First-principles data

When SiC3 (space group Fmm2) is calculated with GFN1-xTB (tight binding), the average volume per atom is 9 A^3/atom.

We ran DFT-PBEsol on the Sb_{Ge} defect (site 1 of 2) in HfSnGe2O8 (space group I-4) (site fraction 1/8) (remark: doubtful: the moment doesn't fit the electron count, so bands are partly filled on this k-mesh) and found that its total magnetic moment per cell is 0.777 Bohr magnetons and its maximum site-projected spin moment is 0.193 Bohr magnetons.

We ran DFT-PBEsol on the Se_{Cl} defect in CaFCl (space group Pmmn) (doped with 25% selenium and biaxially strained by +1.2% in the (100) plane) and found that its total magnetic moment per cell is 1 Bohr magnetons and its maximum site-projected spin moment is 0.343 Bohr magnetons.

When a (001)-oriented rock salt tin monoselenide surface (space group Fm-3m) (14.9 Å thick film) is calculated with MS2, the surface energy per unit area is 0.2 J m-2.